Simulation summary

Within r2SCAN, harmonic, AlCu₄Sc (space group Cmmm) (element: Sc) is found to have a root-mean-square displacement of Sc along one axis at 298 K by r2SCAN of 0.101 Å.